Crystal, Case, Method, Remark, Thermochemical threshold energy at 0 K [eV]
electron-attachment-induced PF3 loss from gas-phase Pt(PF3)4 giving Pt(PF3)3⁻, -, ωB97M-V//ωB97X-D3(BJ), not checked against measurements, -0.38
gas-phase dissociative electron attachment e⁻ + TMCTS → C4H15O4Si4⁻ (SMILES C[Si]1O[SiH](C)O[SiH](C)O[SiH](C)O1) + H, "parent molecule: 2,4,6,8-tetramethylcyclotetrasiloxane", PBE0-D3(BJ)//ωB97X-D3(BJ), not checked against measurements, 2.47
reaction Al(SH)3(g) + e⁻ → Al(SH)2(g) + SH⁻(g), -, B2GP-PLYP-D3(BJ)//ωB97X-D3(BJ), not checked against measurements, 1.72
"electron-induced cleavage of a free AuCl(PH3) molecule into neutral AuCl, the PH3⁺ fragment ion and 2 outgoing electrons", -, CCSD(T)//ωB97X-D3(BJ), not checked against measurements, 12.22